DFT-r2SCAN gives cleavage through a sheet of Nb on Co sites in the (111) plane of CoSi2 in Fm-3m (fluorite-type structure, 2.05 Nb per nm² or 1 per 4 primitive cells of the plane, neutral cell, cut between atomic planes 1.53 Å apart, with Si outermost on both sides) (remark: not checked against measurements) a change in relaxed cleavage energy per niobium atom (energy of segregation from the crystal to the cleaved surface, negative means embrittlement) of -1.28 eV, a relative change in relaxed W_sep vs. the pure crystal of -12.5 % and a relaxed work of separation W_sep (both surfaces combined) of 2.94 J/m2.